Calculated properties

Within transition-state theory on rev-vdW-DF2//r²SCAN+rVV10, the etch step (*O)3Si(OH) + HF(g) → (*O)2SiF(OH) + *OH (HF breaking the Si-O back bond) on amorphous SiO2 with an OH coverage of 4.1 nm⁻² (reactant-state bonds at one Si centre: r(Si–O) = 1.59/1.61/1.64/1.65 Å, cell area = 1.45 nm²) (remark: r2SCAN+rVV10 missed its lab check on barriers; a higher saddle may lie on the way; one patch of a glass that a learned potential made; one site of one small amorphous model; the surface is metastable, as it has a lower form) is found to have a log10 r (r in s⁻¹ per free site) from the gas phase at 1 Torr, 250 °C of -4.2, a log10 r (r in s⁻¹ per free site) from the gas phase at 1 Torr, 600 °C of -1.6, a log10 of the kinetic constant in s⁻¹ for the adsorbed molecule passing over the barrier at 25 °C of -9.7, a log10 of the kinetic constant in s⁻¹ for the adsorbed molecule passing over the barrier at 250 °C of -0.1 and a log10 of the kinetic constant in s⁻¹ for the adsorbed molecule passing over the barrier at 600 °C of 5.1.

Within rev-vdW-DF2, N on Se's site in free-standing monolayer 1T-HfSe2 (remark: a shallow level, mostly set by the cell's size; depends on the cell's size; such values missed their lab check) is found to have an acceptor level (0/-1) above E_v of 0.16 eV, an acceptor level (0/-1) below E_c of 0.41 eV and a vacuum-referenced (0/-1) charge transition level of -5.54 eV.

Within r²SCAN+rVV10, a parallel bilayer of ZrS2 on GaSe midway between AbbA BcA and AbbA CaB stacking (registry given bottom first, anions in caps, strained to a shared lattice constant a) (remark: not checked against measurements) is found to have an E_rel vs. AbbA BcA stacking of 18.85 meV per unit cell, a vdW gap d_vdW (atomic plane to atomic plane) of 3.277 Å and a dipole potential step (upper vacuum relative to lower vacuum) of -53.2 mV.

Ga-P bond breaking by HF(aq) in GaP modeled as a Ga(OH)2(H2O)-PH2 cluster (no further explicit waters, etchant at 1 mol/L, a path on which the metal first binds the new group) was studied in ωB97M-V/SMD//B3LYP-D4 (remark: this method missed its lab check; the change with temperature is unreliable; the metal has fewer neighbors than in many solids, so may react far more easily than its film; the metal may hold too few waters; ωB97M-V's barriers on metals are below measured ones), where its activation free energy at 80 °C (largest rise from the reactants or any earlier minimum) equals 81.4 kJ/mol and its log10 of the reaction rate per bond in 1/s from the Eyring equation at 80 °C with 1 M etchant equals 0.8.

the reaction of BBr3 with N2H4 to form BBr2NHNH2 and HBr in the gas phase was studied in PBE0-D3(BJ)//ωB97X-D3(BJ), where its H(products) − H(reactants) at 298 K equals -76.6 kJ/mol.

The reaction Sn(hfac)* + 3 F* → Sn vacancy + SnF3(hfac)(g) at a top Sn atom (originally bonded to 5 O and 1 F) on surface-fluorinated rutile-type SnO2(110) with an areal F density of 9.3 nm⁻² (1.29 nm^2 surface supercell) was studied in r²SCAN+rVV10 (remark: not checked against measurements; sensitive to the slab's thickness), where its etch product desorption energy equals 5.46 eV.

Within HSE06, interstitial O in amorphous In-Ga-Zn-O with an In:Ga:Zn atomic ratio of 1:4:1 (where, in charge state 0, a peroxide bond joins an O lying 1.90 Å from Ga and 2.00 Å from Zn to an O lying 2.00 and 2.18 Å from two Ga atoms) (remark: a learned potential made the glass; not checked against measurements, and a related check on crystals missed; one site in one model) is found to have a transition level (0/-2) above E_v of 1.26 eV.

H2* → 2 H* on C6H6-precovered Mo(110) (1.1 C6H6/nm²) (cell cross-section 1.75 nm^2) was studied in r²SCAN+rVV10//rev-vdW-DF2 (remark: the same calculation in rev-vdW-DF2 missed its lab check on clean surfaces' barriers), where its activation energy (E_a) relative to the adsorbed reactant state equals 0.07 eV, its activation energy of the reverse reaction from the separately adsorbed products equals 1.25 eV and its apparent activation energy relative to the gas-phase reactant equals -0.41 eV.

Within r²SCAN-D4//ωB97X-D3(BJ), the gas-phase protolysis Ti(N(CH3)2)4 + N2H4 → Ti(N(CH3)2)3(NH2NH) + HN(CH3)2 (remark: the same calculation in ωB97M-V missed its lab check on transition metals' reaction enthalpies) is found to have a H(products) − H(reactants) at 298 K of -12.3 kJ/mol.

the gas-phase dissociative ionization e⁻ + CH2C≡CH → CHCCH⁺ + H + 2 e⁻ (parent molecule: propargyl radical) was studied in B2GP-PLYP-D3(BJ)//ωB97X-D3(BJ) (remark: not checked against measurements), where its thermodynamic threshold energy at 0 K equals 12.97 eV.

magnesium monoxide (space group #225) (under uniaxial tension along [100], all other stress components relaxed) was studied in r²SCAN (remark: this method missed its lab check; in r2SCAN an instability sets in before the peak), where its ideal strength in tension (first peak of the true stress vs. strain curve) equals 17.1 GPa and its ratio of theoretical strength to Young's modulus (σ_th/E) equals 0.062.

Within B2GP-PLYP-D3(BJ)//ωB97X-D3(BJ), the gas-phase dissociative ionization e⁻ + SiH3(nPr) → SiH3 + nPr⁺ (rearranged) + 2 e⁻ (remark: not checked against measurements) is found to have a thermodynamic threshold energy at 0 K of 10.72 eV.

Trimethoxy(phenyl)silane adsorbed on amorphous Si3N4 surface with 4.3 NH2 nm⁻² and 4.3 NH nm⁻² (simulation cell cross-section 1.16 nm²) was studied in transition-state theory on rev-vdW-DF2//r²SCAN+rVV10 (remark: not checked against measurements; one patch of a glass that a learned potential made; the reference surface relaxed to a lower form; the slab has a lower form), where its molecular desorption activation energy from the local Arrhenius slope at 250 °C equals 0.79 eV, its log10(k_des/s⁻¹) for molecular desorption at 150 °C equals 9.1, its log10(k_des/s⁻¹) for molecular desorption at 250 °C equals 11.0, its log10(k_des/s⁻¹) for molecular desorption at 350 °C equals 12.2 and its log10(k_des/s⁻¹) for molecular desorption at 450 °C equals 13.0.

Within RPBE on r²SCAN+rVV10 geometries, a shorted capacitor of polar (Pca21) Hf0.5Zr0.5O2 (111) between Si-ended CoSi2(111) electrodes (6 cation planes thick, ordered alloy, fluorite-type CoSi2 strained to fit the film, abrupt single-domain model, polarization counted from cubic fluorite) (remark: the same calculation in r2SCAN+rVV10 missed its lab check; includes any change in the interface's bonding) is found to have a ferroelectric modulation of the electron barrier height (polarisation away from minus towards the electrode) of -0.03 eV.

Within PBE0-D3(BJ), gaseous SnMe2(NH2)2 is found to have a R(Sn-C), central atom-ligand of 2.131 Å, a R(Sn-N), central atom-ligand of 2.045 Å, an IAO net atomic charge on the central tin atom of 1.38 e and a Bader charge of the central Sn atom of 1.88 e.

Within CCSD(T)//ωB97X-D3(BJ), loss of a neutral Sb atom on electron ionization of gaseous Sb(OH) to leave OH⁺ and 2 free electrons (remark: not checked against measurements) is found to have a thermodynamic threshold energy at 0 K of 15.90 eV.